DFT results

The reaction Si-O + H2S → Si-SH + H-O of one molecule with one Si-O bond in borophosphosilicate glass (Si28B6P4O75, B:P:Si = 3:2:14) (single typical site: bond length 1.61 Å, Si under attack with 4 O neighbors, departing O with 2 Si neighbors and a bond angle of 150°) was studied in transition-state theory on r2SCAN+rVV10 (remark: not checked against measurements; the glass is a bond-switching model; no tunnelling or back reaction), where its log10 of the frequency factor in s⁻¹ at 25 °C, zero-point term included equals 11.5, its log₁₀ k (k in s⁻¹, from the reactant complex, 400 °C) equals -7.8, its log10(r/s⁻¹) for the per-bond rate r at 400 °C and an equilibrium gas pressure of 1 bar equals -12.7, its log10 of the frequency factor in s⁻¹ at 400 °C, zero-point term included equals 11.2, its log₁₀ k (k in s⁻¹, from the reactant complex, 900 °C) equals 0.2 and its log10(r/s⁻¹) for the per-bond rate r at 900 °C and an equilibrium gas pressure of 1 bar equals -5.3. The reaction Si-H + H2 → Si-H + H2 of one molecule with one Si-H bond in amorphous silicon nitride with excess silicon and 13 at.% incorporated H (SiN:H, simulated as Si52N56H16) (1.46 Å bond taken as typical, attacked Si (1 H, 2 N, 1 Si), leaving H (1 Si)) was studied in transition-state theory on r2SCAN+rVV10 (remark: not checked against measurements; the glass is a bond-switching model; other bonds change too; no tunnelling or back reaction), where its log10 of the frequency factor in s⁻¹ at 25 °C, zero-point term included equals 12.2, its log₁₀ k (k in s⁻¹, from the reactant complex, 400 °C) equals -7.7, its log10(r/s⁻¹) for the per-bond rate r at 400 °C and an equilibrium gas pressure of 1 bar equals -13.8, its log10 of the frequency factor in s⁻¹ at 400 °C, zero-point term included equals 11.8, its log₁₀ k (k in s⁻¹, from the reactant complex, 900 °C) equals 0.4 and its log10(r/s⁻¹) for the per-bond rate r at 900 °C and an equilibrium gas pressure of 1 bar equals -5.1. Within transition-state theory on r2SCAN+rVV10, the reaction Si-Si + HCl → Si-Cl + H-Si of one molecule with one Si-Si bond in a-Si:H with 10 at.% H (H12Si108 model) (representative site, bond length 2.41 Å, first shell of attacked Si: 4 Si, first shell of leaving Si: 4 Si at 90°, 107°, 118° to the bond) (remark: not checked against measurements; a learned potential made the glass; other bonds change too; the highest of 2 saddles; no tunnelling or back reaction) is found to have a log10 of the frequency factor in s⁻¹ at 25 °C, zero-point term included of 13.9, a log₁₀ k (k in s⁻¹, from the reactant complex, 400 °C) of 12.0, a log10 of the frequency factor in s⁻¹ at 400 °C, zero-point term included of 13.5, a log₁₀ k (k in s⁻¹, from the reactant complex, 900 °C) of 12.5 and a log10 of the frequency factor in s⁻¹ at 900 °C, zero-point term included of 13.4. The reaction Ge-O + CH3OH → Ge-OCH3 + H-O of one molecule with one Ge-O bond in non-crystalline GeO2 (single typical site: bond length 1.76 Å, Ge under attack with 4 O neighbors, departing O with 2 Ge neighbors and a bond angle of 126°) was studied in transition-state theory on r2SCAN+rVV10 (remark: not checked against measurements; a learned potential made the glass; the attacked bond doesn't fully break; no tunnelling or back reaction), where its log10 of the frequency factor in s⁻¹ at 25 °C, zero-point term included equals 15.0, its log₁₀ k (k in s⁻¹, from the reactant complex, 400 °C) equals 2.4, its log10(r/s⁻¹) for the per-bond rate r at 400 °C and an equilibrium gas pressure of 1 bar equals -2.4, its log10 of the frequency factor in s⁻¹ at 400 °C, zero-point term included equals 13.8, its log₁₀ k (k in s⁻¹, from the reactant complex, 900 °C) equals 6.9 and its log10(r/s⁻¹) for the per-bond rate r at 900 °C and an equilibrium gas pressure of 1 bar equals 0.2. Within transition-state theory on r2SCAN+rVV10, the reaction Hf-O + H2 → Hf-H + H-O of one molecule with one Hf-O bond in non-crystalline Hf2Si2O5N2 (at one 2.11 Å bond taken as typical, where the attacked hafnium bonds to 4 O and 2 N and the departing oxygen to 1 Si and 2 Hf, making angles of 97° and 100° with the bond) (remark: not checked against measurements; a learned potential made the glass; other bonds change too; includes the molecule's move from another atom, where it may react more easily; no tunnelling or back reaction) is found to have a log10 of the frequency factor in s⁻¹ at 25 °C, zero-point term included of 13.1, a log10 of the frequency factor in s⁻¹ at 400 °C, zero-point term included of 12.9 and a log10 of the frequency factor in s⁻¹ at 900 °C, zero-point term included of 12.7. Within transition-state theory on r2SCAN+rVV10, the reaction Ge-S + HCl → Ge-Cl + H-S of one molecule with one Ge-S bond in non-crystalline GeS2 (single typical site: bond length 2.21 Å, Ge under attack with 4 S neighbors, departing S with 2 Ge neighbors and a bond angle of 98°) (remark: not checked against measurements; a learned potential made the glass; leaves out any barrier to the bond's final parting; no tunnelling or back reaction) is found to have a log10 of the frequency factor in s⁻¹ at 900 °C, zero-point term included of 13.0. Within transition-state theory on r2SCAN+rVV10, the reaction Si-O + HBr → Si-Br + H-O of one molecule with one Si-O bond in organosilicate glass (SiCOH) with one methyl group to three Si (modelled as Si30C10O55H30) (at one 1.63 Å bond picked for a low product, with the attacked Si bonded to 3 O and 1 C, and the leaving O to 2 Si at an angle of 151° to the bond) (remark: not checked against measurements; the glass is a bond-switching model; rough, as the saddle's unstable mode wasn't resolved; no tunnelling or back reaction) is found to have a log10 of the frequency factor in s⁻¹ at 900 °C, zero-point term included of 11.8. Within transition-state theory on r2SCAN+rVV10, the reaction Si-O + H2S → Si-SH + H-O of one molecule with one Si-O bond in amorphous organosilicate dielectric (SiCOH) with a CH2 bridge fraction of 0.25 (model composition Si32C16O48H32) (attack on Si bonded to 3 O and 1 C, cleaving one 1.63 Å bond to O that bridges 2 Si at 138°, site chosen for low TS energy) (remark: not checked against measurements; the glass is a bond-switching model; rough, as the saddle's unstable mode wasn't resolved; no tunnelling or back reaction) is found to have a log10 of the frequency factor in s⁻¹ at 900 °C, zero-point term included of 10.8. The reaction Ge-Se + NH3 → Ge-NH2 + H-Se of one molecule with one Ge-Se bond in non-crystalline GeSe (one site picked for a low-lying product, d(Ge–Se) = 2.51 Å, ∠Ge–Se–Ge = 101°, attacked Ge bound to 3 Se, leaving Se to 2 Ge) was studied in transition-state theory on r2SCAN+rVV10 (remark: not checked against measurements; a learned potential made the glass; the attacked bond doesn't fully break; no tunnelling or back reaction), where its log10 of the frequency factor in s⁻¹ at 900 °C, zero-point term included equals 13.7. The reaction Si-O + H2S → Si-SH + H-O of one molecule with one Si-O bond in P-doped amorphous SiO2 (PSG) with eight Si atoms for every P atom (simulation cell Si32P4O74) (one bond selected for low ETS, r = 1.62 Å, CN(attacked Si) = 4 O, CN(leaving O) = 2 Si, θ(Si–O–Si) = 132°) was studied in transition-state theory on r2SCAN+rVV10 (remark: not checked against measurements; the glass is a bond-switching model; no tunnelling or back reaction), where its log10 of the frequency factor in s⁻¹ at 25 °C, zero-point term included equals 13.7, its log₁₀ k (k in s⁻¹, from the reactant complex, 400 °C) equals 2.7, its log10(r/s⁻¹) for the per-bond rate r at 400 °C and an equilibrium gas pressure of 1 bar equals -4.0, its log10 of the frequency factor in s⁻¹ at 400 °C, zero-point term included equals 13.0, its log₁₀ k (k in s⁻¹, from the reactant complex, 900 °C) equals 6.9 and its log10(r/s⁻¹) for the per-bond rate r at 900 °C and an equilibrium gas pressure of 1 bar equals 0.0. The reaction Ca-O + NH3 → Ca-NH2 + H-O of one molecule with one Ca-O bond in non-crystalline CaMgSi2O6 (typical Ca–O bond of 2.44 Å, with 5 O around the attacked Ca and 1 Si, 1 Mg and 2 Ca on the leaving O, at angles of 90°, 95° and 123° to the bond) was studied in transition-state theory on r2SCAN+rVV10 (remark: not checked against measurements; a learned potential made the glass; other bonds change too; a higher saddle may lie on the way; no tunnelling or back reaction), where its log10 of the frequency factor in s⁻¹ at 25 °C, zero-point term included equals 14.7, its log10 of the frequency factor in s⁻¹ at 400 °C, zero-point term included equals 13.6 and its log10 of the frequency factor in s⁻¹ at 900 °C, zero-point term included equals 13.2. Within transition-state theory on r2SCAN+rVV10, the reaction Si-Si + HCl → Si-Cl + H-Si of one molecule with one Si-Si bond in Si40O70 model of amorphous SiOₓ with x = 1.75 (representative site, bond length 2.34 Å, first shell of attacked Si: 3 O + 1 Si, first shell of leaving Si: 3 O + 1 Si at 102°, 115°, 120° to the bond) (remark: not checked against measurements; the glass is a bond-switching model; other bonds change too; the highest of 2 saddles; no tunnelling or back reaction) is found to have a log10 of the frequency factor in s⁻¹ at 25 °C, zero-point term included of 12.2, a log₁₀ k (k in s⁻¹, from the reactant complex, 400 °C) of 0.3, a log10(r/s⁻¹) for the per-bond rate r at 400 °C and an equilibrium gas pressure of 1 bar of -4.8, a log10 of the frequency factor in s⁻¹ at 400 °C, zero-point term included of 11.9, a log₁₀ k (k in s⁻¹, from the reactant complex, 900 °C) of 5.1 and a log10(r/s⁻¹) for the per-bond rate r at 900 °C and an equilibrium gas pressure of 1 bar of -0.4. The reaction Ta-O + H2S → Ta-SH + H-O of one molecule with one Ta-O bond in non-crystalline Ta2O5 (single typical site: bond length 2.02 Å, Ta under attack with 6 O neighbors, departing O with 2 Ta neighbors and a bond angle of 167°) was studied in transition-state theory on r2SCAN+rVV10 (remark: not checked against measurements; a learned potential made the glass; other bonds change too; includes the molecule's move from another atom, where it may react more easily; the attacked bond doesn't fully break; no tunnelling or back reaction), where its log10 of the frequency factor in s⁻¹ at 25 °C, zero-point term included equals 14.5, its log10 of the frequency factor in s⁻¹ at 400 °C, zero-point term included equals 13.7 and its log10 of the frequency factor in s⁻¹ at 900 °C, zero-point term included equals 13.5.